Simulation summary

quartz (SiO$_{2}$) (P3$_{2}$21), V$_\text{O}$–C$_\text{Si}$ complex, charge +1, spin 1/2, about C1 symmetry, nucleus: O with 1 C at 1.28 Å and 1 Si at 1.71 Å, 4.05 Å from the atom with the most spin by DD-PBE0 on HSE06 geometries (remark: this charge is never the stable one) → isotropic hyperfine parameter a for ¹⁷O -3.29 MHz, axial component of the ¹⁷O hyperfine tensor, (A∥ − A$_{iso}$)/2 -0.49 MHz, oxygen-17 quadrupole coupling constant (QCC) -9.45 MHz, site spin magnetisation (Voronoi-cell integration) 0.008 electrons
monoclinic HfO$_{2}$ (P2$_{1}$/c), Si$_\text{Hf}$ defect, charge -1, spin 1/2, about C1 symmetry, nucleus: O with 3 Hf at 2.07 to 2.15 Å, 2.66 Å from the atom with the most spin by DD-PBE0 on HSE06 geometries → isotropic hyperfine parameter a for ¹⁷O -26.7 MHz, axial component of the ¹⁷O hyperfine tensor, (A∥ − A$_{iso}$)/2 -3.98 MHz, oxygen-17 quadrupole coupling constant (QCC) 0.94 MHz, site spin magnetisation (Voronoi-cell integration) 0.040 electrons